Computed values

YRhPd2B in P4/mmm by r²SCAN -> 2p orbital population per B atom (occupied states) 2.5, barycentre of the filled part of the B 2p band referenced to the Fermi energy -4.78 eV
BaCa2AgF8 in P-1 by r²SCAN -> 4d orbital population per Ag atom (occupied states) 9.3, occupied Ag 4d band centre relative to the VBM -2.14 eV, 5p orbital population per Ba atom (occupied states) 5.9, occupied Ba 5p band centre relative to the VBM -9.20 eV, 2p orbital population per F atom (occupied states) 5.8, occupied F 2p band centre relative to the VBM -2.33 eV
orthorhombic Ti12Ga3Sn intermetallic in Pmmm, orthorhombic by r²SCAN -> 3d orbital population per Ti atom (occupied states) 2.9, barycentre of the filled part of the Ti 3d band referenced to the Fermi energy -1.31 eV, 4s orbital population per Ga atom (occupied states) 1.2, barycentre of the filled part of the Ga 4s band referenced to the Fermi energy -6.98 eV, 4p orbital population per Ga atom (occupied states) 2.8, barycentre of the filled part of the Ga 4p band referenced to the Fermi energy -2.48 eV
monoclinic Ta3Mo intermetallic in P2_1/m, monoclinic by r²SCAN -> 5d orbital population per Ta atom (occupied states) 4.0, barycentre of the filled part of the Ta 5d band referenced to the Fermi energy -1.93 eV, 4d orbital population per Mo atom (occupied states) 5.4, barycentre of the filled part of the Mo 4d band referenced to the Fermi energy -1.97 eV
Zn(HF)2(AsF6)2 in P-1 by r2SCAN+rVV10 -> 1s orbital population per H atom (occupied states) 0.3, occupied H 1s band centre relative to the VBM -6.03 eV, 2p orbital population per F atom (occupied states) 5.6, occupied F 2p band centre relative to the VBM -2.00 eV
orthorhombic cesium sodium iodide CsNa2I3 in Immm, orthorhombic by r2SCAN+rVV10 -> 5p orbital population per Cs atom (occupied states) 6.0, occupied Cs 5p band centre relative to the VBM -7.15 eV, 5p orbital population per I atom (occupied states) 5.7, occupied I 5p band centre relative to the VBM -0.87 eV
triclinic mercury iron fluoride HgFeF6 in P-1, triclinic by r2SCAN+U -> 5d orbital population per Hg atom (occupied states) 9.8, occupied Hg 5d band centre relative to the VBM -3.90 eV, 3d orbital population per Fe atom (occupied states) 5.4, occupied Fe 3d band centre relative to the VBM -5.82 eV, 2p orbital population per F atom (occupied states) 5.6, occupied F 2p band centre relative to the VBM -2.72 eV
cubic iridium silicide Ir2Si in Fm-3m, cubic by r²SCAN -> 5d orbital population per Ir atom (occupied states) 8.1, barycentre of the filled part of the Ir 5d band referenced to the Fermi energy -2.95 eV, 3p orbital population per Si atom (occupied states) 2.7, barycentre of the filled part of the Si 3p band referenced to the Fermi energy -5.00 eV
C4H5N9Zn in P21/c by r2SCAN+rVV10 -> 1s orbital population per H atom (occupied states) 0.7, occupied H 1s band centre relative to the VBM -5.42 eV
Mg14HfCu in Amm2 by r²SCAN -> 5d orbital population per Hf atom (occupied states) 3.9, barycentre of the filled part of the Hf 5d band referenced to the Fermi energy -1.26 eV, 3d orbital population per Cu atom (occupied states) 9.8, barycentre of the filled part of the Cu 3d band referenced to the Fermi energy -2.87 eV
triclinic strontium calcium bismuth oxide Sr3CaBi2O9 in P-1, triclinic by r²SCAN -> 6s orbital population per Bi atom (occupied states) 1.0, occupied Bi 6s band centre relative to the VBM -8.31 eV, 6p orbital population per Bi atom (occupied states) 1.1, occupied Bi 6p band centre relative to the VBM -3.53 eV, 2p orbital population per O atom (occupied states) 5.1, occupied O 2p band centre relative to the VBM -1.42 eV
tetragonal Sr2Rh4GeSb3 in P-4m2, tetragonal by r²SCAN -> 4d orbital population per Rh atom (occupied states) 8.6, barycentre of the filled part of the Rh 4d band referenced to the Fermi energy -2.58 eV, 4s orbital population per Ge atom (occupied states) 1.5, barycentre of the filled part of the Ge 4s band referenced to the Fermi energy -8.72 eV, 4p orbital population per Ge atom (occupied states) 2.9, barycentre of the filled part of the Ge 4p band referenced to the Fermi energy -3.15 eV
Cs2MgZnSb2 in Ibam by r2SCAN+rVV10 -> 5p orbital population per Cs atom (occupied states) 6.0, occupied Cs 5p band centre relative to the VBM -9.81 eV, 3d orbital population per Zn atom (occupied states) 10, occupied Zn 3d band centre relative to the VBM -7.00 eV, 5s orbital population per Sb atom (occupied states) 1.8, occupied Sb 5s band centre relative to the VBM -8.70 eV
Pd7Sn3 in C2/m by r²SCAN -> 4d orbital population per Pd atom (occupied states) 9.4, barycentre of the filled part of the Pd 4d band referenced to the Fermi energy -3.13 eV, 5s orbital population per Sn atom (occupied states) 1.4, barycentre of the filled part of the Sn 5s band referenced to the Fermi energy -8.17 eV, 5p orbital population per Sn atom (occupied states) 2.5, barycentre of the filled part of the Sn 5p band referenced to the Fermi energy -4.22 eV
orthorhombic SnReO4Cl in Pmn2_1, orthorhombic by r2SCAN+rVV10 -> 2p orbital population per O atom (occupied states) 4.7, occupied O 2p band centre relative to the VBM -3.50 eV, 3p orbital population per Cl atom (occupied states) 5.5, occupied Cl 3p band centre relative to the VBM -1.76 eV
K3Na(SO4)2 in P-3m1 by r²SCAN -> 3p orbital population per K atom (occupied states) 6.0, occupied K 3p band centre relative to the VBM -11.11 eV, 3p orbital population per S atom (occupied states) 1.2, occupied S 3p band centre relative to the VBM -5.75 eV, 2p orbital population per O atom (occupied states) 5.0, occupied O 2p band centre relative to the VBM -2.46 eV
orthorhombic cobalt ruthenium silicide CoRuSi in Pnma, orthorhombic by r²SCAN -> 3d orbital population per Co atom (occupied states) 7.8, barycentre of the filled part of the Co 3d band referenced to the Fermi energy -2.24 eV, 4d orbital population per Ru atom (occupied states) 7.6, barycentre of the filled part of the Ru 4d band referenced to the Fermi energy -3.10 eV, 3p orbital population per Si atom (occupied states) 2.8, barycentre of the filled part of the Si 3p band referenced to the Fermi energy -4.92 eV
orthorhombic C4H4AgF4N2NbO in Cmce, orthorhombic by r2SCAN+rVV10 -> 2p orbital population per F atom (occupied states) 5.5, occupied F 2p band centre relative to the VBM -4.88 eV
monoclinic Sc4Co2In5 intermetallic in P2/m, monoclinic by r²SCAN -> 5p orbital population per In atom (occupied states) 2.3, barycentre of the filled part of the In 5p band referenced to the Fermi energy -2.68 eV
rhombohedral thallium neptunium zirconium sulfide Tl3Np3ZrS8 in R-3m, rhombohedral by r2SCAN+rVV10 -> 4d orbital population per Zr atom (occupied states) 2.5, 3p orbital population per S atom (occupied states) 4.6, occupied S 3p band centre relative to the VBM -3.59 eV
La4NiAl in P21/m by r²SCAN -> 3p orbital population per Al atom (occupied states) 2.1, barycentre of the filled part of the Al 3p band referenced to the Fermi energy -1.24 eV
tetragonal hafnium silicide Hf5Si4 in P4_12_12, tetragonal by r²SCAN -> 5d orbital population per Hf atom (occupied states) 3.2, barycentre of the filled part of the Hf 5d band referenced to the Fermi energy -2.27 eV, 3p orbital population per Si atom (occupied states) 2.9, barycentre of the filled part of the Si 3p band referenced to the Fermi energy -3.28 eV
tetragonal Mg2TaPt9 intermetallic in P4/mmm, tetragonal by r²SCAN -> 5d orbital population per Ta atom (occupied states) 3.8, barycentre of the filled part of the Ta 5d band referenced to the Fermi energy -4.04 eV, 5d orbital population per Pt atom (occupied states) 9.0, barycentre of the filled part of the Pt 5d band referenced to the Fermi energy -3.51 eV
tetragonal W2Rh9Ga intermetallic in P4/mmm, tetragonal by r²SCAN -> 5d orbital population per W atom (occupied states) 4.7, barycentre of the filled part of the W 5d band referenced to the Fermi energy -3.63 eV, 4d orbital population per Rh atom (occupied states) 8.2, barycentre of the filled part of the Rh 4d band referenced to the Fermi energy -3.10 eV, 4s orbital population per Ga atom (occupied states) 1.2, barycentre of the filled part of the Ga 4s band referenced to the Fermi energy -6.84 eV